the gas-phase reaction Mg(NMe2)2 → Mg(NMe2) + NMe2; a collision-limit estimate on ωB97M-V//PBE0-D3(BJ) (remark: not checked against measurements); upper-limit estimate of log10(k∞ / s⁻¹) at T = 200 °C -11.9; upper-limit estimate of log10(k∞ / s⁻¹) at T = 300 °C -6.4; upper-limit estimate of log10(k∞ / s⁻¹) at T = 400 °C -2.6